Calculated properties

In2GeSe (space group I-42d), In vacancy, in the growth that favours it most by r²SCAN+rVV10 with HSE06 band edges (remark: further charges may be stable) => formation energy (EF = Eg/2) 2.19 eV
tetragonal chalcocite (copper(I) sulfide), Li_i, under the most favorable growth conditions for the defect by r²SCAN with HSE06 band edges => formation energy (EF = Eg/2) 1.28 eV
alpha-gallium(III) oxide (space group R-3c), Ga_i, under the most favorable growth conditions for the defect by r²SCAN with HSE06 band edges (remark: further charges may be stable) => formation energy (EF = Eg/2) 0.48 eV
Sc2(SeO3)2(SeO4) (space group P21/c), H_i, equilibrated with the crystal's decomposition phases by r²SCAN with HSE06 band edges => formation energy (EF = Eg/2) 1.24 eV
InSbSe (space group Pm), S_Se, lattice site 1a (0.6 0 0.86), growth environment most favourable for its incorporation by r²SCAN+rVV10 with HSE06 band edges => formation energy (EF = Eg/2) 0.06 eV
SrBiO2Br (space group Cmcm), v_O, under the most favorable growth conditions for the defect by r²SCAN with HSE06 band edges (remark: further charges may be stable) => formation energy (EF = Eg/2) 1.59 eV
calcium orthostannate (Ca2SnO4) (space group Imma), v_Ca, 4e (0, 0.25, 0.61), under optimal growth conditions for forming this defect by r²SCAN with HSE06 band edges => formation energy (EF = Eg/2) 3.33 eV
K2GeSe3 (space group P-1), Br_Se, 2i site, fractional coordinates 0.37, 0.81, 0.92, growth regime where this defect forms most readily by r²SCAN+rVV10 with HSE06 band edges => formation energy (EF = Eg/2) 1.07 eV
kesterite Ag2ZnGeS4 (space group I-4), Ag on Zn's site, in the growth that favours it most by r²SCAN with HSE06 band edges (remark: further charges may be stable) => formation energy (EF = Eg/2) 0.12 eV
ordered Sc0.125Ga0.875N (space group Cm), N_Ga, 4b position, fractional coordinates 0.34, 0.25, 0.17, optimal growth conditions for forming the defect by r²SCAN with HSE06 band edges (remark: further charges may be stable) => formation energy (EF = Eg/2) 7.97 eV
tetradymite-type Sb2Te2Se (space group R-3m), Sb_i, under the most favorable growth conditions for the defect by r²SCAN+rVV10 with HSE06 band edges (remark: further charges may be stable) => formation energy (EF = Eg/2) 1.52 eV
Sr6Sc2Al4O15 (space group C2), Pr_Sr, 2b position, fractional coordinates 0, 0.94, 0.5, optimal growth conditions for forming the defect by r²SCAN with HSE06 band edges => formation energy (EF = Eg/2) -1.27 eV
yttrium(III) selenide (Y2Se3) (space group Fddd), O_Se, 16e (0.37, 0.12, 0.12), under optimal growth conditions for forming this defect by r²SCAN+rVV10 with HSE06 band edges => formation energy (EF = Eg/2) 1.25 eV
α-aluminum oxide (space group R-3c), Cu_i, under the most favorable growth conditions for the defect by r²SCAN with HSE06 band edges => formation energy (EF = Eg/2) 5.90 eV
RbNaZn2P2 (space group P-3m1), H_i, under the most favorable growth conditions for the defect by r²SCAN with HSE06 band edges (remark: further charges may be stable) => formation energy (EF = Eg/2) 1.27 eV
O1-nickel dioxide (space group P-3m1), F_O, equilibrated with the crystal's decomposition phases by r²SCAN+rVV10 with HSE06 band edges (remark: further charges may be stable) => formation energy (EF = Eg/2) 0.90 eV
Y3CuGeSe7 (space group P63), Y_Cu, under the most favorable growth conditions for the defect by r²SCAN with HSE06 band edges (remark: further charges may be stable) => formation energy (EF = Eg/2) 1.80 eV
BaGaAlTe4 (space group P4/nbm), V on Ga's site, in the growth that favours it most by r²SCAN+rVV10 with HSE06 band edges => formation energy (EF = Eg/2) 0.74 eV
Mg4ZnO5 (space group C2/m), N on O's site, site 4i at 0.4 0 0.1, in the growth that favours it most by r²SCAN with HSE06 band edges => formation energy (EF = Eg/2) 2.60 eV
InAsS3 (space group Cmc21), Ge_As, under the most favorable growth conditions for the defect by r²SCAN+rVV10 with HSE06 band edges => formation energy (EF = Eg/2) 0.42 eV
K2NiF4-type Ca2SiO4 (space group I4/mmm), interstitial Si, in the growth that favours it most by r²SCAN with HSE06 band edges => formation energy (EF = Eg/2) 6.34 eV
aluminum nitride (AlN), Na_Al, under the most favorable growth conditions for the defect by r²SCAN with HSE06 band edges (remark: further charges may be stable) => formation energy (EF = Eg/2) 3.39 eV
Rb2AgAs3Se6 (space group P21/c), F_Se, 4e (0.09, 0.24, 0.05), under optimal growth conditions for forming this defect by r²SCAN+rVV10 with HSE06 band edges => formation energy (EF = Eg/2) 1.38 eV
tritin tetroxide (Sn3O4) (space group P42/mbc), v_Sn, 8h site at (0.15, 0.17, 0), under the most favorable growth conditions for the defect by r²SCAN with HSE06 band edges (remark: further charges may be stable) => formation energy (EF = Eg/2) 2.30 eV
Ag2CdSiSe2S2 (space group C2), P_Si, under the most favorable growth conditions for the defect by r²SCAN with HSE06 band edges (remark: further charges may be stable) => formation energy (EF = Eg/2) 0.65 eV
Zn3BeO4 (space group Pmn21), v_Be, under the most favorable growth conditions for the defect by r²SCAN with HSE06 band edges => formation energy (EF = Eg/2) 3.98 eV
low-temperature monoclinic bismuth phosphate, H_i, under the most favorable growth conditions for the defect by r²SCAN with HSE06 band edges => formation energy (EF = Eg/2) 0.43 eV
NdBi2O4Br (space group P4/mmm), H_i, under the most favorable growth conditions for the defect by r²SCAN with HSE06 band edges => formation energy (EF = Eg/2) -0.05 eV
holmium arsenate (HoAsO4) (space group I41/amd), v_Ho, under the most favorable growth conditions for the defect by r²SCAN with HSE06 band edges (remark: further charges may be stable) => formation energy (EF = Eg/2) 3.66 eV
columbite-type zinc metavanadate, H_i, under the most favorable growth conditions for the defect by r²SCAN with HSE06 band edges => formation energy (EF = Eg/2) -0.43 eV
rhombohedral samarium oxyfluoride, H_i, under the most favorable growth conditions for the defect by r²SCAN with HSE06 band edges => formation energy (EF = Eg/2) 1.41 eV
Cd2GeSiAs4 (space group I-4), Si vacancy, in the growth that favours it most by r²SCAN+rVV10 with HSE06 band edges (remark: further charges may be stable) => formation energy (EF = Eg/2) 1.58 eV